{"compound": "Mn2 Mo1 Pt1", "space_group": "#123", "method": "WC", "N(E) within ~0.2 eV of EF [states/eV per atom]": 0.798, "mean Fermi speed [10⁵ m/s]": 3.924, "spin polarisation of the electronic states near the Fermi level [%]": -32.53, "maximum local spin moment [μ_B]": 1.179}
{"compound": "At1 O2 V1", "space_group": "#63", "method": "r2SCAN+D3(BJ)", "N(E) within ~0.2 eV of EF [states/eV per atom]": 0.263, "spin polarisation of the electronic states near the Fermi level [%]": 53.60, "maximum local spin moment [μ_B]": 0.858}
{"compound": "Al1 Ca1 La2 O1", "space_group": "#123", "method": "HSE12s", "N(E) within ~0.2 eV of EF [states/eV per atom]": 0.411, "G_Hill [GPa]": 43.48, "VRH-averaged elastic modulus E [GPa]": 107.1, "elastic stiffness coefficient c11 [GPa]": 133.6, "elastic stiffness coefficient c12 [GPa]": 30.59, "elastic stiffness coefficient c13 [GPa]": 42.32}
{"compound": "Cr4 Ga1", "space_group": "#87", "method": "DFT (PBEsol)", "N(E) within ~0.2 eV of EF [states/eV per atom]": 0.702, "G_Hill [GPa]": 124.5, "VRH-averaged elastic modulus E [GPa]": 319.2, "elastic stiffness coefficient c11 [GPa]": 406.5, "elastic stiffness coefficient c12 [GPa]": 149.1, "elastic stiffness coefficient c13 [GPa]": 167.3}
{"compound": "Rh2 Zr1", "space_group": "#227", "method": "DFT-LDA", "N(E) within ~0.2 eV of EF [states/eV per atom]": 1.057}
{"compound": "Cu2 Zn1 Zr1", "space_group": "#225", "method": "r2SCAN meta-GGA", "N(E) within ~0.2 eV of EF [states/eV per atom]": 0.324, "mean Fermi speed [10⁵ m/s]": 5.898}
{"compound": "Al1 Ba1 O1 Sr2", "space_group": "#123", "system": "fixed BaSr₂InO cell", "method": "revTPSS", "N(E) within ~0.2 eV of EF [states/eV per atom]": 0.861}
{"compound": "N1 Pt1 Ta3", "space_group": "#221", "system": "fixed V₃PtN cell", "method": "r2SCAN meta-GGA", "N(E) within ~0.2 eV of EF [states/eV per atom]": 0.553}